Compound & Symmetry & System & Theory & Result \\
\hline
ScAl7N8 & Cm & Nb on Sc's site, an ordered alloy & HSE06 hybrid DFT & minimum Nb–N interatomic distance in charge state +2 1.92 Å; Nb off-site displacement, q = +2 0.01 Å; minimum Nb–N interatomic distance in charge state 0 2.03 Å; Nb off-site displacement, q = 0 0.22 Å; minimum Nb–N interatomic distance in charge state -1 2.06 Å; Nb off-site displacement, q = -1 0.22 Å \\
GaAl7N8 & Cm & substitutional Nb impurity at the Ga site (Nb_Ga), ordered phase of the alloy & DD-RSH-CAM & minimum Nb–N interatomic distance in charge state +2 1.92 Å; Nb off-site displacement, q = +2 0.05 Å; minimum Nb–N interatomic distance in charge state +1 1.95 Å; Nb off-site displacement, q = +1 0.15 Å; minimum Nb–N interatomic distance in charge state 0 2.04 Å; Nb off-site displacement, q = 0 0.24 Å \\
Si2CN4 & Aea2 & Nb on Si's site & HSE06 hybrid DFT & minimum Nb–N interatomic distance in charge state -2 1.90 Å; Nb off-site displacement, q = -2 0.78 Å \\
β-trisilicon tetranitride & - & substitutional Nb impurity at the Si site (Nb_Si) & HSE06 hybrid DFT & minimum Nb–N interatomic distance in charge state -3 1.77 Å; Nb off-site displacement, q = -3 0.84 Å \\